Compound	Symmetry	System	Method	Remark	Result
Nb-In compound NbIn₂	P4/mmm	-	r2SCAN+D3(BJ)	-	in-plane ρ0 × λ (⊥ c) 13.85 10⁻¹⁶ Ω m²; ρλ product along [001] 93.47 10⁻¹⁶ Ω m²
AsPTe₃	P2/m	-	HSE06+D3(BJ)	doubtful: the gap is so narrow that the bands may be crossed or inverted	computed electronic band gap 0.12 eV
CuScTe2	I-42d	-	PET-MAD-S 1.6 (machine-learned potential)	-	incompressibility 48 GPa
Al₂GeS	I4̄2d	under biaxial strain of -0.5% in the (110) plane	HSE06 hybrid DFT	-	lattice strain perpendicular to the (110) planes 0.293 %
Ga2AlP2As	P3m1	+3.6% biaxial strain in the (0001) plane	r2SCAN meta-GGA	-	atomic volume 22.3 A^3/atom
TaRuNiAl	F-43m	-	DFT-LDA	-	min. optical phonon freq. at Γ (imag. as negative) 149.4 cm-1
potassium barium tantalum oxide (K₂BaTa₂O₇)	I4/mmm	-	DFT (PBEsol)	-	computed smallest direct gap 2.434 eV
Nb-Ni-Ru compound Nb₄NiRu	P2/m	-	r2SCAN meta-GGA	-	atomic volume 16.2 A^3/atom
SiS₂ (silicon(IV) sulfide)	P3₂21	under 1.5 GPa pressure	HSE06 hybrid DFT	-	min. optical phonon freq. at Γ (imag. as negative) 65.74 cm-1
zinc-blende gallium(III) antimonide	-	-	PET-OMat-S (machine-learned potential)	-	atomic volume 30.0 A^3/atom
PbZn3STe3	R3m	-	MACE-MPA-0 (machine-learned potential)	-	min. optical phonon freq. at Γ (imag. as negative) 11.55 cm-1
ordered Rb₂Te₀.₅Se₀.₅	P4/mmm	-	DFT-LDA	-	formation energy from the elements -1.06 eV per atom
IrPt3	Cmmm	-	PBEsol+SOC	-	density of states within about 0.2 eV of the Fermi energy 1.523 states/eV per atom; mean magnitude of the group velocity on the Fermi surface 3.169 10⁵ m/s
PdZnF4	I-4	-	PBEsol+DMFT	doubtful: the run may have ended in a false, metastable or unconverged electronic or spin state	largest screened d-shell local moment in the paramagnetic phase 1.841 μB; maximum instantaneous local moment of a d shell 1.882 μB
Sc₂SiTe	R3̄m	-	PET-OMat-S (machine-learned potential)	-	incompressibility 66 GPa
Mo-Ni compound MoNi₂	Cmcm	-	r2SCAN meta-GGA	-	atomic volume 12.0 A^3/atom